Simulation summary

Calculations on rhombohedral K4CrSe2Cl3 (space group R-3m) with r2SCAN meta-GGA yield an enthalpy of formation of -1.75 eV/atom.
With r2SCAN+rVV10, we obtain for rhombohedral Na2LiDyCl6 (space group R3) an enthalpy of formation of -2.36 eV/atom.
With r2SCAN meta-GGA, we obtain for orthorhombic NaTiNSe (space group Pmmn) an enthalpy of formation of -1.46 eV/atom.
With r2SCAN+U, we obtain for LiSrVF6 (space group P-31c) an enthalpy of formation of -3.56 eV/atom.
Calculations on triclinic MnF6 (space group P-1) with r2SCAN+U+rVV10 yield an enthalpy of formation of -1.60 eV/atom.
Calculations on trigonal Co2Si3 (space group P-3m1) with r2SCAN meta-GGA yield an enthalpy of formation of -0.37 eV/atom.
Calculations on monoclinic Na2UTcO6 (space group P21/c) with r2SCAN+U yield an enthalpy of formation of -2.47 eV/atom.
With r2SCAN+U, we obtain for tetragonal Li2CaCrO4 (space group I-42m) an enthalpy of formation of -2.47 eV/atom.